Computed values

## α-SiO2 (cristobalite) (101) functionalized with 4.9 OCH3 groups per nm², etch step (*O)3Si(OCH3) + H2O(g) → (*O)2Si(OCH3)(OH) + *OH (H2O breaking the Si-O back bond), 1.63 nm² supercell
r2SCAN+rVV10 results
vacuum-aligned HOMO level of the starting slab: -6.72 eV
lowest unoccupied orbital energy of the initial slab on the absolute vacuum scale: -0.48 eV
Δμ⊥ per cell (initial surface → TS, outward positive): 0.08 e Å